Calculated properties

1. LaPdP (space group P6<sub>3</sub>/mmc, no. 194), substitutional silver on the palladium site, 1 in 8: r2SCAN-L (remark: doubtful: it includes the strain energy of another functional's geometry) ΔE<sub>sub</sub> 1.58 eV
2. ferroelectric LiNbO<sub>3</sub>, substitutional bismuth on the niobium site, 1 in 8: r2SCAN ΔE<sub>sub</sub> 7.49 eV
3. Cu3AsS4 (space group P-43m), Pb substituting for Cu, 1 in 12: LDA (remark: doubtful: it includes the strain energy of another functional's geometry) ΔE<sub>sub</sub> 1.19 eV
4. La<sub>7</sub>Ni<sub>16</sub> (space group Fmm2, no. 42), substitutional platinum on the nickel site (6-fold site), 1 in 32: HSE06 ΔE<sub>sub</sub> -1.58 eV